Computed values

Compound & Symmetry & Case & Theory & Result \\
\hline
MgBaO$_2$ & R$\bar{3}$m & - & DFT (PBE) & volume 15.1 Å³ per atom \\
half-Heusler LuPdBi & F-43m & - & r2SCAN+rVV10 & ΔE$_f$ -0.96 eV per atom \\
Ca2CoTcO5 & Pnma & double counting: following, kelvin: 600 & PBEsol+DMFT at 600 K & percentage of magnetic-ion-derived states at the poorer edge of the DMFT gap E$_g$, reported as 0 if E$_g$ is zero or set by a wide band 66 % \\
InIrLa & P$\bar{6}$2m & - & DFT (PBE) & mass density 10.46 g/cc; formation energy ΔE$_{cp}$ relative to the most competing phases -40 meV/atom; E$_{coh}$ 5.29 eV per atom; DOS(E$_F$) 0.90 per eV per atom \\